The removal of one surface atom as CF(g) on diamond(111), with one H on each top C atom, after replacing 1.1 H per nm² by F (0.88 nm² cell) was studied in HSE06//r²SCAN+rVV10 (remark: not checked against measurements; an upper bound), where its removal energy at the easiest site found, with any ligands taken from the surface equals 10.11 eV.
The removal of one surface atom as AsBr3(g) on initially clean GaAs(110) with 4.4 adsorbed HBr molecules per nm² (simulation cell with a 1.35 nm² cross-section parallel to the surface) was studied in rev-vdW-DF2//r²SCAN+rVV10 (remark: not checked against measurements; an upper bound), where its removal energy at the easiest site found, with any ligands taken from the surface equals 4.77 eV.
Within r²SCAN+rVV10, the removal of one surface atom as TiF4(g) on anatase TiO₂(001) following replacement of oxygen by fluorine on the bare surface, 7.0 O/nm² removed and 2 F added per O (simulation cell with a 1.28 nm² cross-section parallel to the surface) (remark: not checked against measurements; an upper bound; the starting surface has a lower form) is found to have a removal energy at the easiest site found, with any ligands taken from the surface of 4.03 eV.
The removal of one surface atom as AuCl(g) on bare Au(100) following chlorine adsorption, 11.9 × 10¹⁴ cm⁻² Cl added (simulation cell with a 1.34 nm² cross-section parallel to the surface) was studied in RPBE//r²SCAN+rVV10 (remark: not checked against measurements; a rebuilt layer, which a real surface needn't reach; an upper bound), where its removal energy at the easiest site found, with any ligands taken from the surface equals 0.77 eV.
Within HSE06//r²SCAN+rVV10, the removal of one surface atom as H2O(g) on initially bare amorphous Al₂O₃ surface at an adsorbed HBr coverage of 2.7 nm⁻² (simulation cell with a 1.11 nm² cross-section parallel to the surface) (remark: not checked against measurements; a rebuilt layer, which a real surface needn't reach; an upper bound; one patch of a glass that a learned potential made) is found to have a removal energy at the easiest site found, with any ligands taken from the surface of 2.16 eV.
Within rev-vdW-DF2//r²SCAN+rVV10, the removal of one surface atom as In(g) on initially bare In0.5Ga0.5As(110), after adsorbing 1.4 Cl per nm² (1.46 nm² cell) (remark: not checked against measurements; a rebuilt layer, which a real surface needn't reach; an upper bound; the alloy is an ordered stand-in) is found to have a removal energy at the easiest site found, with any ligands taken from the surface of 4.26 eV.
Within r²SCAN+rVV10, the removal of one surface atom as NO(g) on initially clean ZrN(100) with 2.4 nm⁻² N exchanged for O (simulation cell with a 0.84 nm² cross-section parallel to the surface) (remark: not checked against measurements; an upper bound) is found to have a removal energy at the easiest site found, with any ligands taken from the surface of 10.46 eV.
Within HSE06//r²SCAN+rVV10, the removal of one surface atom as GeCl2(g) on Ge(111) bearing one H per top Ge atom, following adsorption of 1.6 HCl per nm² (simulation cell with a 1.25 nm² cross-section parallel to the surface) (remark: not checked against measurements; a rebuilt layer, which a real surface needn't reach; an upper bound) is found to have a removal energy at the easiest site found, with any ligands taken from the surface of 2.49 eV.